## amorphous InGaZnO4, In atom (bonded to 5 O; 3.71 Å from the defect) at interstitial H (charge -1; as H on metal; nearest metals Zn at 1.6 Å, Zn at 1.7 Å, Ga at 2.5 Å, Ga at 2.8 Å and In at 3.5 Å)
HSE06 on r²SCAN geometries results
remark: such values missed their lab check, which had only other elements; a learned potential made the glass; usually not the lowest form at this charge; includes a lasting rearrangement of the glass
¹¹⁵In quadrupolar coupling constant C_Q: 197 MHz